{"compound": "clean (110) facet of W", "system": "reaction [C3H9O3Si]* + HfCl4 → Cl* + [C3H9O3Si]HfCl3* at a full inhibitor layer of trimethoxy(phenyl)silane (bound by SiPh(OMe)3 → SiC9H13O3* + ½ H2; 1.3 per nm²), 1.48 nm² cell, gas at 10 Pa", "method": "transition-state theory on optB88-vdW//r2SCAN+rVV10", "remark": "not checked against measurements; a lower path may exist; from a constrained structure, not a true saddle; the top may be a constrained point on the way into the layer; with estimated vibrations", "log10 of the first-order rate constant for reaction of the adsorbed species, in s⁻¹, at 250 °C": 8.5}